Computed values

[r²SCAN+SOC] (112̄0)-oriented Mo₂CSi surface [#187], 4.4 Å slab: surface energy = 2.54 J/m²
[N12] Co2Pd5Ni4 [P2/m], Zn substituting for Co, 1 in 6: density of states within about 0.4 eV of the Fermi level = 1.342 states/eV per atom, spin polarisation near the Fermi level = -47.63 %, net spin moment of the cell = 18.38 μB, largest spin moment on one atom = 1.770 μB
[PET-OMat-S (machine-learned potential)] CrRhPt₄ [#8]: volume = 14.8 Å³ per atom
[r²SCAN] (1 0 0)-oriented stannite-type Cu₂HgGeS₄ surface, 8.2 Å slab: work function = 5.95 eV